DFT results

Within rev-vdW-DF2, CH₃OH* → CH₂OH* + H* on acac-precovered Rh(111) (1.3 acac/nm²) (1.57 nm² cell, acac: acetylacetonate) (remark: not checked against measurements) is found to have a ΔEr (each adsorbed species calculated separately) of 0.03 eV.
Within r²SCAN+rVV10, the etch step *RuF + *F → RuF2(g) (the Ru is an adatom, and takes F from the terrace) on RuAl(110) with 4.0 F per nm² on its terrace (1.00 nm² cell) (remark: not checked against measurements; r2SCAN+rVV10's magnetism here may be an artefact; the open-shell product is less sure) is found to have an E_rxn to the isolated products of 4.51 eV and an E_des of the product from its lowest-energy adsorbed state found of 4.38 eV.
the bond-breaking step HCOOH* → COOH* + hydrogen adatom on molybdenum (321) with a preadsorbed CO density of 9.0 nm⁻² (supercell area of 1.11 nm²) was studied in optB88-vdW//rev-vdW-DF2 (remark: not checked against measurements; the surface itself rearranges; the layer rearranges into a higher form than its reference, and a lower one may exist; the layer has a lower arrangement that the search missed; the search may have missed a lower arrangement of the layer), where its ΔEr (each adsorbed species calculated separately) equals -0.35 eV.
Within HSE06-D3(BJ)//r²SCAN+rVV10, the etch step (*C)2CH2 → the surface without it + CH2(g) (CH2 leaving; once the site has reacted with 1 H2) on H-terminated diamond(111), one H per top-layer C atom (cell area 0.88 nm²) (remark: not checked against measurements; the path was followed in a higher electronic state) is found to have a ΔE_rxn to the adsorbed (pre-desorption) products of 4.04 eV.
Within rev-vdW-DF2, the reaction of adsorbed H₂O with adsorbed iodine to form adsorbed HI and adsorbed OH on Al/Cu-terminated θ-CuAl₂(101) (remark: not checked against measurements) is found to have a ΔEr (each adsorbed species calculated separately) of 0.80 eV.
Within rev-vdW-DF2, the reaction Ir(cod)(Cp)* → Ir(cod)* + (Cp)* on Ir(100) (cod: 1,5-cyclooctadiene) (remark: this method puts whole depositions too far uphill) is found to have a ΔEr (each adsorbed species calculated separately) of -3.95 eV.
Within HSE06-D3(BJ)//r²SCAN+rVV10, the ligand transfer F* + Zn(acac)2 → acac* + ZnF(acac), which hands acac to a top Li atom (originally bonded to 5 F) on (100) LiF (1.18 nm² supercell) (remark: not checked against measurements; the ligand ends on another atom) is found to have a ΔE_rxn (separated reactants → separated products) of 1.35 eV.
Within HSE06-D3(BJ)//r²SCAN+rVV10, the reaction CH3* → CH2* + H* (decomposition of an adsorbed fragment; the group's H moves to a surface Ga atom that is two bonds from its site, and its C atom bonds to a surface As atom that is bonded to its site) at two bonded surface atoms (Ga-CH3 and As-H) on otherwise clean GaAs(110) (1.35 nm² cell) (remark: not checked against measurements) is found to have an E_rxn of 1.31 eV.
The etch step (*O)2(*SiF)SiF + F(g) → (*O)2SiF2 + *SiF• (F• breaking the Si-Si dimer bond; O inserted in two of its back bonds) on mono-F-terminated Si(100)-(2×1) (one F bonded to each dimer atom) (1.18 nm² supercell) was studied in ωB97M-V//r²SCAN+rVV10 (remark: not checked against measurements), where its ΔE_rxn (separated reactants → product) equals -4.31 eV.
the surface step Zr(C₂H₅)Cl₃* → ZrCl₃* + C₂H₅* on Al-terminated ZrAl₃(110) with the D0₂₃ structure was studied in r²SCAN+rVV10//rev-vdW-DF2 (remark: this method puts whole depositions too far uphill), where its ΔEr (each adsorbed species calculated separately) equals 0.56 eV.
Within rev-vdW-DF2, HCl dissociation (HCl* → Cl* + H*) on NiSi₂(111), Si terminated, at a Cl precoverage of 5.2 per nm² (supercell area of 1.15 nm²) (remark: not checked against measurements) is found to have a ΔEr (each adsorbed species calculated separately) of -0.90 eV.
Within r²SCAN+rVV10//rev-vdW-DF2, the reaction HCOOH* → HCOO* + H* on Ru(0001) precovered with 1.9 (MeCp) per nm² (1.59 nm² cell) (remark: not checked against measurements) is found to have a ΔEr (each adsorbed species calculated separately) of -1.57 eV.
Within rev-vdW-DF2//r²SCAN+rVV10, the reaction O-H* + O-SnBr3* → (O)2SnBr2* + HBr (later ligand exchange; following O-H* + SnBr4 → O-SnBr3* + HBr; the grafted Sn is bonded to one O of the surface) on a-SiO₂ surface, OH coverage 4.1 nm⁻² (1.45 nm² supercell) (remark: not checked against measurements; one patch of a glass that a learned potential made) is found to have an energy of reaction to the separated products of 1.23 eV, a reaction energy with products still adsorbed of 0.91 eV and an energy of desorption of the gaseous product of 0.33 eV.
adsorbed cyclo[CH(SiCl₃)CHCHCHCH] → adsorbed cyclopentadienyl + adsorbed SiCl₃ on TiSi₂(131) in the C54 structure, Si/Ti-terminated, axes a < b < c was studied in rev-vdW-DF2 (remark: not checked against measurements), where its ΔEr (each adsorbed species calculated separately) equals -2.20 eV.
the reaction of adsorbed AlH(CH₃)₂ with adsorbed CuCl to form adsorbed AlH(CH₃)₂Cl and an adsorbed copper atom on Al/Cu-terminated η2-CuAl(001), with cell axes ordered b < c < a was studied in rev-vdW-DF2 (remark: this method puts whole depositions too far uphill), where its ΔEr (each adsorbed species calculated separately) equals 0.25 eV.
cyclo[C(CH₃)(SiH₂)CHCHCHCH]* → (MeCp)* + SiH₂* on the Si-terminated ZrSi₂(021) surface (axes c < a < b) was studied in optB88-vdW//rev-vdW-DF2 (remark: not checked against measurements), where its ΔEr (each adsorbed species calculated separately) equals -0.42 eV.